{"compound": "HfSiC₂", "space_group": "P3m1", "method": "DFT-PBEsol", "theoretical min. direct gap [eV]": 0.882}
{"compound": "lutetium oxyselenide", "space_group": "P3̄m1", "method": "PBE+D3(BJ)+U", "theoretical min. direct gap [eV]": 2.229}
{"compound": "InGa₃Al₂N₆", "space_group": "P3m1", "method": "r2SCAN+D3(BJ)", "theoretical min. direct gap [eV]": 1.433}
{"compound": "CSiO₄", "space_group": "P2₁", "method": "DFT-PBE", "theoretical min. direct gap [eV]": 6.506}